First-principles data

Task: estimate the PET-OMat-S (machine-learned potential) result for monoclinic Zr2PtGeSi (C2/m, monoclinic).
Answer: heat of formation -0.99 eV per atom

Task: estimate the r2SCAN meta-GGA result for tetragonal MgAg2I4 (I-42m, tetragonal).
Answer: harmonic average of the effective mass of holes over crystal directions 0.715 m0, G_Hill 5.15 GPa, VRH Young's modulus 13.75 GPa, elastic tensor component C11 17.79 GPa, elastic tensor component C12 10.32 GPa and elastic tensor component C13 12.63 GPa

Q: What does DFT-LDA give for VO2(R)?
A: The density of states N(E) averaged over approximately EF ± 0.2 eV is 0.641 states/eV per atom, the electron spin polarization in an energy window around EF is 56.42 % and the maximum local spin moment is 0.928 μ_B.

Q: What does r2SCAN meta-GGA give for Mg substituting for Ag (site 2 of 3) in Ag5Cu3 (R-3m) (1 in 20)?
A: The a-axis length is 2.816 Å, the unit cell dimension c is 53.34 Å, the avg. dopant–NN distance (12 neighbors) is 2.866 Å and the change in average atomic volume is 0.071 %.

Task: estimate the r2SCAN meta-GGA result for Ti2Nb2NiCu3 (Pmm2) (remark: doubtful: the cell and its end members may not have kept one structure).
Answer: energy of mixing ΔE_mix (reference states: Ti4NiCu3 and Nb4NiCu3, both in space group Pmm2) -16.18 meV per atom

Task: estimate the r2SCAN+D3(BJ)-ATM result for Cl substituting for O in ScAl2CNO (R-3m) (1 in 8).
Answer: substitution energy E_sub 5.26 eV

Q: What does HSE06 hybrid DFT give for hexagonal ZrNiGa (P-62m, hexagonal)?
A: The density of states N(E) averaged over approximately EF ± 0.4 eV is 0.308 states/eV per atom.

Task: estimate the r2SCAN meta-GGA result for HfTi3Rh4Si4 (Pm).
Answer: mean atomic volume 14.7 Å³ per atom

Task: estimate the r2SCAN meta-GGA result for orthorhombic Ca2Au3Al4Si2(110) (Cmmm, orthorhombic) (12.2 Å thick layer).
Answer: workfunction 4.04 eV

Q: What does r2SCAN meta-GGA give for a neutral strontium-on-platinum antisite (Sr(Pt)) in trigonal Sr6IrPt (P-31c, trigonal) (32-atom supercell)?
A: The density of states N(E) averaged over approximately EF ± 0.4 eV is 0.654 states/eV per atom.

Q: What does WC give for monoclinic Ag2Cr2SiS6(010) (C2/m, monoclinic) (15.4 Å thick layer) (remark: not the ground state)?
A: The magnetic moment is 0.55 μ_B/atom.

Task: estimate the DFT (PBEsol) result for a neutral tellurium-on-selenium antisite (Te(Se)) (site 2 of 2) in trigonal Zn6Se5Te (P31m, trigonal) (relative to the pure elements, supercell of 36 atoms).
Answer: defect formation energy 0.73 eV

Task: estimate the HSE06 hybrid DFT result for monoclinic Zr2S3(010) (C2/m, monoclinic) (10.7 Å thick layer).
Answer: calculated electronic band gap 0.00 eV

Q: What does r2SCAN+rVV10 give for ZrPt2S2Te4 (P3m1)?
A: The density of states N(E) averaged over approximately EF ± 0.4 eV is 0.385 states/eV per atom.

Task: estimate the r2SCAN+D3(BJ) result for tantalum incorporated on the hafnium sublattice (Ta(Hf)) (site 1 of 3) in monoclinic Hf3VS8 (P2/m, monoclinic) (1 out of 6).
Answer: substitution energy E_sub 1.84 eV

Q: What does MS-B86bl give for a neutral calcium vacancy defect (Vac(Ca)) (next to 2 Au and 14 Zn) in monoclinic Ca3Au2Zn9 (C2/m, monoclinic) (relative to the pure elements, supercell of 28 atoms) (remark: doubtful: it includes the strain energy of another functional's geometry)?
A: The defect formation energy is 2.46 eV.

Q: What does PET-MAD-S 1.6 (machine-learned potential) give for tetragonal HfZrAg(110) (P4/mmm, tetragonal) (6.8 Å thick layer)?
A: The surface formation energy is 1.96 J m⁻².

Task: estimate the r2SCAN meta-GGA result for a neutral Ni-on-I antisite in LiNi2IO6 (R3) (40-atom cell).
Answer: mean outward relaxation of the nearest neighbours around the defect -0.015 Å and maximum atomic displacement in the host lattice 0.175 Å

Q: What does HSE06 hybrid DFT give for titanium incorporated on the hafnium sublattice (Ti(Hf)) (site 3 of 4) in tetragonal Hf7C2N5 (I4/mmm, tetragonal) (Ti doping level: 7.14%) (remark: doubtful)?
A: The density of states N(E) averaged over approximately EF ± 0.4 eV is 0.209 states/eV per atom.

Task: estimate the HISS+SOC result for a film with its surfaces parallel to the (001) planes of Au3Cu2 (approximately 13 Å in thickness, {111}-oriented in the parent tetragonal frame, zinc in place of the outermost gold).
Answer: density of states N(E) averaged over approximately EF ± 0.2 eV 0.214 states/eV per atom

Q: What does r2SCAN+rVV10 give for orthorhombic CsH2I (Pmmn, orthorhombic)?
A: The calculated electronic band gap is 4.73 eV.

Task: estimate the PET-OMat-S (machine-learned potential) result for a neutral indium vacancy defect (Vac(In)) in monoclinic CuHg2InSe4 (Cm, monoclinic) (relative to the pure elements, supercell of 32 atoms).
Answer: defect formation energy 2.51 eV

Task: estimate the WC result for tetragonal TaRh2Zn(100) (I4/mmm, tetragonal) (4.1 Å thick layer).
Answer: workfunction 4.46 eV

Task: estimate the PET-OMAD-S (machine-learned potential) result for trigonal Zr4Sn2CN (P-3m1, trigonal).
Answer: mean atomic volume 17.2 Å³ per atom

Task: estimate the DFT (PBEsol) result for tetragonal Mo2VO6 (P4_2/mnm, tetragonal) (remark: doubtful).
Answer: G_Hill 127.3 GPa, VRH Young's modulus 330.5 GPa, elastic tensor component C11 382.2 GPa, elastic tensor component C12 279.7 GPa, elastic tensor component C13 184.7 GPa and elastic tensor component C33 400.5 GPa

Task: estimate the DFT (PBEsol) result for orthorhombic V2FePt3(010) (Cmmm, orthorhombic) (5.7 Å thick layer) (remark: not the ground state; doubtful).
Answer: workfunction 4.96 eV

Q: What does DFT (PBEsol) give for tetragonal ordered Hf2Mo0.75W0.25Pb (I4/mmm, tetragonal)?
A: The calculated electronic band gap is 0.00 eV.

Q: What does TM give for rhombohedral HfSnS2(11-20) (R-3m, rhombohedral) (13.9 Å thick layer) (remark: doubtful: it includes the strain energy of another functional's geometry)?
A: The surface formation energy is 0.79 J m⁻².

Q: What does DFT (PBEsol) give for tetragonal Sc3Zr(110) (P4/mmm, tetragonal) (11.3 Å thick layer)?
A: The surface formation energy is 1.33 J m⁻².

Task: estimate the MACE-MPA-0 (machine-learned potential) result for triclinic Lu6In2S7O5 (P1, triclinic).
Answer: mean atomic volume 19.9 Å³ per atom

Task: estimate the PET-OMat-S+D3(BJ) (machine-learned potential) result for monoclinic PdCo2Ta4Se12 (C2/m, monoclinic).
Answer: mean atomic volume 20.6 Å³ per atom

Task: estimate the HSE06 hybrid DFT result for tetragonal ordered Y2Ni4Al0.5Ga0.5Ge3 (I-42m, tetragonal).
Answer: calculated electronic band gap 0.00 eV